{"formula": "Cu", "sg": "Fm-3m", "case": "In-Pd pair (In on Cu's site and Pd on Cu's site), 108-site supercell, 3.53 Å apart, on lattice sites 3.57 Å apart, sharing 4 host neighbours", "xc": "DFT-r2SCAN", "change in the relaxation volume on pairing [Å³]": -0.2, "largest displacement of a host atom [Å]": 0.12, "Bader charge of In [e]": 0.44, "shortest In-Cu distance [Å]": 2.61, "displacement of In off the lattice site [Å]": 0.02, "Bader charge of Pd [e]": -0.41}
{"formula": "Al", "sg": "Fm-3m", "case": "Cu-B pair (Cu on Al's site and interstitial B), 108-site supercell, 3.59 Å apart, sharing 3 host neighbours, B beside 6 Al", "xc": "DFT-r2SCAN", "change in the relaxation volume on pairing [Å³]": 0.2, "largest displacement of a host atom [Å]": 0.13, "Bader charge of Cu [e]": -0.89, "shortest Cu-Al distance [Å]": 2.69, "displacement of Cu off the lattice site [Å]": 0.14, "Bader charge of B [e]": -3.65}